Computed values

* β-Si3N4(0001) (6.0 NH2/nm², 6.0 NH/nm²), surface N atom (bonded to Si, and to W of the adsorbate; accepting an H bond from N; level with the adsorbate-free surface's top heavy atom) beside the adsorbed product of the step N-H* + WCl5 → N-WCl4* + HCl, surface coverage 0.67 nm⁻²: HSE06 ΔSCF on r²SCAN+rVV10 geometries (remark: its lab check passed, but had no case like this; the product may have lower forms) N 1s core ionization energy (relative to the vacuum level of the surface with no adsorbate, calibrated using one experimental peak) 401.00 eV, N 1s BE shift from the substrate signal 0.57 eV
* clean surface of InGaZnO4 in the amorphous phase, N atom (bonded to 2 C and Sn, and to Ga of the surface) of intact adsorbed Sn(NMe2)4, surface coverage 0.86 nm⁻²: PBEsol ΔSCF on r²SCAN+rVV10 geometries (remark: its lab check passed, but had no case like this; one small patch, and a learned potential made the glass) N 1s core ionization energy (relative to the vacuum level of the surface with no adsorbate, calibrated using one experimental peak) 404.38 eV
* clean Ru(0001) surface, N atom (bonded to 3 F, and to Ru of the surface) of intact adsorbed NF3, surface coverage 0.99 nm⁻²: PBEsol ΔSCF on r²SCAN+rVV10 geometries (remark: its lab check passed, but had no case like this; at best metastable, as a reacted form is lower) N 1s BE (vs. E_F, one-point calibration to experiment) 404.38 eV
* O(2×1)/Mo(110) with threefold-hollow adsorption at θ_O = 0.5, N atom (in H6NSi3; bonded to 3 Si) of reacted trisilylamine (split into H6NSi3 (on Mo and O) and 3 × H (on Mo)), surface coverage 0.89 nm⁻²: RPBE ΔSCF on r²SCAN+rVV10 geometries (remark: its lab check passed, but had no case like this; other products may be lower) N 1s BE (vs. E_F, one-point calibration to experiment) 397.65 eV
* clean ZrN(100), surface N atom (bonded to 6 Zr; 2.3 Å below the surface's top heavy atom; one of 13 alike): PBEsol ΔSCF on r²SCAN+rVV10 geometries (remark: its lab check passed, but had no case like this) N 1s BE (vs. E_F, one-point calibration to experiment) 397.70 eV, N 1s BE shift from the substrate signal 0.20 eV
* α-cristobalite SiO2(101) with 4.9 single silanols per nm², N atom (in C4H11N2, which has no bond to the surface; bonded to H and 2 C; donating an H bond to O; N-C 1.32 to 1.45 Å) of reacted N,N'-dimethylacetamidine (turned into C4H11N2 (with H from the slab, with no bond to the surface)), coverage 0.61 per nm²: r²SCAN ΔSCF on r²SCAN+rVV10 geometries (remark: its lab check passed, but had no case like this; other products may be lower) N 1s core ionization energy (relative to the vacuum level of the surface with no adsorbate, calibrated using one experimental peak) 406.34 eV
* hydroxylated α-Al2O3(0001), with 15.3 bridging OH per nm², N atom (in C4H12N2Zr; bonded to 2 C and Zr; accepting an H bond from O; one of 2 alike) of the adsorbed product of the step O-H* + O-Zr(NMe2)3* → (O)2Zr(NMe2)2* + HNMe2 (earlier: Zr(NMe2)4 binds at O-H and loses NMe2 as HNMe2), coverage 0.73 per nm²: PBEsol ΔSCF on r²SCAN+rVV10 geometries (remark: its lab check passed, but had no case like this; the product may have lower forms) N 1s core ionization energy (relative to the vacuum level of the surface with no adsorbate, calibrated using one experimental peak) 401.77 eV
* gaseous N,N'-dimethyl-2,4-pentanediimine (enamine) (Hnacnac), N atom (bonded to H and 2 C; donating an H bond to N), isolated gas-phase molecule: r²SCAN ΔSCF on r²SCAN+rVV10 geometries N 1s BE (vs. E_vac, one-point calibration to experiment) 404.39 eV, E_B(N 1s) − E_B(N 1s of N bonded to 3 H in gas-phase NH3) -1.13 eV, initial-state term of ΔE_B(N 1s) relative to N attached to 3 H in NH3 gas 0.74 eV, screening term in ΔE_B(N 1s) relative to N bound to 3 H in NH3(g) -1.87 eV